First-principles data

formula & system & theory & remark & stable defect charge at EF = EV of 1L-MoS2 [e] & energetically most favourable defect charge with the Fermi level at the CB edge of a single MoS2 layer [e] \\
\hline
interstitially incorporated H close to where an amorphous SiO2 film meets a single layer of MoS2 & 0.4 Å from interface 2 on the monolayer MoS2 side, q = +1: bonded to 1 O, q = -1: bonded to 1 S & HISS & one site in one model; shallow levels aren't counted & 1 & -1 \\
N-decorated V_S near the interface between amorphous Al2O3 and monolayer MoS2 & 1.5 Å from interface 1, on the MoS2 monolayer side & TASK & one site in one model; shallow levels aren't counted & 1 & -1 \\